DFT results

formula, symmetry, system, method, result
ZnSi₆C₆, "P3̄m1, No. 164", spin polarization neglected, HSE06, calculated direct band gap 2.06 eV; theoretical density 3.51 g/cm3
MgAl2SiAs4, Pc, -, r2SCANh, calculated direct band gap 1.99 eV; calculated band gap with SOC 1.88 eV; theoretical density 3.65 g/cm3; formation energy with respect to competing phases 25 meV/atom
GeBr2, Cmcm, -, HSE06, calculated direct band gap 1.86 eV; calculated band gap with SOC 1.83 eV
BS, "C2/m, No. 12", -, HSE06+D3, calculated direct band gap 3.32 eV; theoretical density 2.63 g/cm3; formation energy with respect to competing phases -86 meV/atom